DFT results

PBE predicts that a neutral beryllium antisite on the nickel site (12-fold site) in Be-Ni-Al compound BeNi<sub>3</sub>Al<sub>2</sub> (space group #65) (24 atoms/cell) has an average outward breathing displacement of the defect's nearest neighbours of -0.004 Å and a maximum host-atom displacement of 0.095 Å.
PBE gives a neutral vacancy on the silicon sublattice (next to 1 Co and 3 Ni) in vanadium cobalt nickel silicide V<sub>3</sub>Co<sub>2</sub>NiSi<sub>3</sub> (space group #156) (36 atoms/cell) an average outward breathing displacement of the defect's nearest neighbours of 0.045 Å and a maximum host-atom displacement of 0.083 Å.
LDA gives a neutral vacancy on the silicon sublattice in ordered Sn<sub>0.125</sub>Si<sub>0.375</sub>Ge<sub>0.5</sub> (space group #215) (32 atoms/cell) an average outward breathing displacement of the defect's nearest neighbours of -0.272 Å and a maximum host-atom displacement of 0.480 Å.
PBE predicts that a neutral nickel antisite on the palladium site in Fe-Co-Pd-Ni compound Fe<sub>5</sub>CoPd<sub>2</sub>Ni<sub>2</sub> (space group #10) (30 atoms/cell) has an average outward breathing displacement of the defect's nearest neighbours of -0.047 Å and a maximum host-atom displacement of 0.060 Å.
rev-vdW-DF2 predicts that a neutral molybdenum antisite on the selenium site (next to 3 Mo) in TiMoS<sub>3</sub>Se (space group #156) (36 atoms/cell) has an average outward breathing displacement of the defect's nearest neighbours of -0.234 Å and a maximum host-atom displacement of 0.325 Å.
PBEsol gives a neutral vacancy on the oxygen sublattice (site 7 of 8) in titanium vanadium oxide Ti<sub>3</sub>VO<sub>8</sub> (space group #1) (36 atoms/cell) an average outward breathing displacement of the defect's nearest neighbours of 0.111 Å and a maximum host-atom displacement of 0.223 Å.
PBEsol gives a neutral vacancy on the nitrogen sublattice (next to 2 Nb and 4 Ta) in tantalum niobium nitride TaNb<sub>2</sub>N<sub>3</sub> (space group #38) (30 atoms/cell) an average outward breathing displacement of the defect's nearest neighbours of 0.012 Å and a maximum host-atom displacement of 0.017 Å.
PBEsol gives a neutral silicon antisite on the carbon site in SiC (carborundum) (space group #139) ((001)-oriented, in-plane biaxial strain of +2%, supercell size 32 atoms) an average outward breathing displacement of the defect's nearest neighbours of 0.176 Å and a maximum host-atom displacement of 0.177 Å.
r²SCAN gives a neutral aluminum antisite on the molybdenum site in Mo-Fe-Al compound MoFe<sub>2</sub>Al (space group #139) (32 atoms/cell) an average outward breathing displacement of the defect's nearest neighbours of 0.014 Å and a maximum host-atom displacement of 0.015 Å.
PBEsol predicts that a neutral vacancy on the antimony sublattice (next to 3 Al and 1 Ga) in ordered Ga<sub>0.5</sub>Al<sub>0.5</sub>Sb (space group #160) (28 atoms/cell) has an average outward breathing displacement of the defect's nearest neighbours of -0.428 Å and a maximum host-atom displacement of 0.481 Å.
PBEsol predicts that a neutral vacancy on the hafnium sublattice in Hf-Co-Cu compound Hf<sub>2</sub>CoCu (space group #123) (32 atoms/cell) has an average outward breathing displacement of the defect's nearest neighbours of 0.142 Å and a maximum host-atom displacement of 0.263 Å.
PBEsol gives a neutral vacancy on the chromium sublattice in A15 Cr<sub>3</sub>Ge (32 atoms/cell) an average outward breathing displacement of the defect's nearest neighbours of -0.018 Å and a maximum host-atom displacement of 0.111 Å.
PBE predicts that a neutral vacancy on the indium sublattice (site 1 of 2) in bixbyite indium sesquioxide (space group #206) (40 atoms/cell) has an average outward breathing displacement of the defect's nearest neighbours of 0.174 Å and a maximum host-atom displacement of 0.245 Å.
PBEsol gives a neutral Ta vacancy in TaNbC2 (space group P3m1) (36-atom cell) an average outward breathing displacement of the defect's nearest neighbours of 0.185 Å and a maximum host-atom displacement of 0.205 Å.
PBEsol gives a neutral bromine antisite on the iodine site in ordered RbBr<sub>0.5</sub>I<sub>0.5</sub> (space group #123) (32 atoms/cell) an average outward breathing displacement of the defect's nearest neighbours of -0.097 Å and a maximum host-atom displacement of 0.100 Å.
PBE predicts that a neutral Cl-on-Br antisite in Li2ClBr (space group R-3m) (28-atom cell) has an average outward breathing displacement of the defect's nearest neighbours of -0.107 Å and a maximum host-atom displacement of 0.108 Å.
r²SCAN gives a neutral Nb-on-V antisite in NbVO5 (space group Cm) (28-atom cell) an average outward breathing displacement of the defect's nearest neighbours of 0.100 Å and a maximum host-atom displacement of 0.175 Å.
PBEsol gives a neutral vacancy on the calcium sublattice (site 2 of 2) in Ca<sub>4</sub>In<sub>4</sub>SbAs<sub>3</sub> (space group #160) (24 atoms/cell) an average outward breathing displacement of the defect's nearest neighbours of 0.019 Å and a maximum host-atom displacement of 0.194 Å.
PBEsol predicts that a neutral vacancy on the lanthanum sublattice in La-Pt-In compound LaPt<sub>4</sub>In (space group #119) ((001)-oriented, in-plane biaxial strain of +1%, supercell size 24 atoms) has an average outward breathing displacement of the defect's nearest neighbours of -0.176 Å and a maximum host-atom displacement of 0.752 Å.
PBEsol gives a neutral vacancy on the scandium sublattice (site 1 of 3) in scandium indium nitride Sc<sub>5</sub>InN<sub>6</sub> (space group #164) (36 atoms/cell) an average outward breathing displacement of the defect's nearest neighbours of 0.158 Å and a maximum host-atom displacement of 0.170 Å.
PBEsol predicts that a neutral vacancy on the nickel sublattice (next to 3 Au, 2 Bi, 3 In and 3 Ni) in Ni-Au-In-Bi compound Ni<sub>2</sub>AuInBi (space group #156) (30 atoms/cell) has an average outward breathing displacement of the defect's nearest neighbours of -0.036 Å and a maximum host-atom displacement of 0.130 Å.
rVV10 predicts that a neutral Se-on-Pd antisite in orthorhombic PdSe2 (space group Pbca) (24-atom cell) has an average outward breathing displacement of the defect's nearest neighbours of 0.148 Å and a maximum host-atom displacement of 0.151 Å.
PBE predicts that a neutral vacancy on the zirconium sublattice in hafnium zirconium titanium oxide HfZr<sub>2</sub>TiO<sub>8</sub> (space group #111) (24 atoms/cell) has an average outward breathing displacement of the defect's nearest neighbours of 0.216 Å and a maximum host-atom displacement of 0.278 Å.
PBEsol gives a neutral vacancy on the cobalt sublattice (4-fold site) in magnesium cobalt oxide MgCo<sub>4</sub>O<sub>8</sub> (space group #160) (26 atoms/cell) an average outward breathing displacement of the defect's nearest neighbours of 0.144 Å and a maximum host-atom displacement of 0.221 Å.
PBE gives a neutral O vacancy (next to 3 Mg and 3 Zn) in Mg3Zn2O5 (space group C2/m) (30-atom cell) an average outward breathing displacement of the defect's nearest neighbours of -0.057 Å and a maximum host-atom displacement of 0.279 Å.
PBE+D3(BJ) gives a neutral S vacancy (site 4 of 4) in TaW3S8 (space group Pmm2) (24-atom cell) an average outward breathing displacement of the defect's nearest neighbours of -0.034 Å and a maximum host-atom displacement of 0.045 Å.
PBE gives a neutral vacancy on the platinum sublattice in L10 PtPd ((001)-oriented, in-plane biaxial strain of -0.75%, supercell size 32 atoms) an average outward breathing displacement of the defect's nearest neighbours of -0.044 Å and a maximum host-atom displacement of 0.064 Å.
PBEsol gives a neutral vanadium antisite on the niobium site in tantalum niobium vanadium oxide TaNb<sub>2</sub>VO<sub>10</sub> (space group #81) (28 atoms/cell) an average outward breathing displacement of the defect's nearest neighbours of -0.096 Å and a maximum host-atom displacement of 0.229 Å.
rev-vdW-DF2 predicts that a neutral vacancy on the scandium sublattice in ScGe<sub>2</sub>SbTe<sub>5</sub> (space group #156) (36 atoms/cell) has an average outward breathing displacement of the defect's nearest neighbours of -0.051 Å and a maximum host-atom displacement of 0.692 Å.
PBEsol predicts that a neutral vacancy on the aluminum sublattice (4-fold site) in mullite-type Bi<sub>2</sub>Al<sub>4</sub>O<sub>9</sub> (30 atoms/cell) has an average outward breathing displacement of the defect's nearest neighbours of 0.196 Å and a maximum host-atom displacement of 1.008 Å.
PBEsol predicts that a neutral vacancy on the nickel sublattice in cobalt nickel boride CoNiB (space group #69) (24-atom supercell at -2.4% (100) epitaxial strain, {001} in tetragonal indexing) has an average outward breathing displacement of the defect's nearest neighbours of -0.043 Å and a maximum host-atom displacement of 0.155 Å.
PBEsol gives a neutral vacancy on the strontium sublattice in cubic strontium titanium oxide (space group #221) (35 atoms/cell) an average outward breathing displacement of the defect's nearest neighbours of 0.078 Å and a maximum host-atom displacement of 0.092 Å.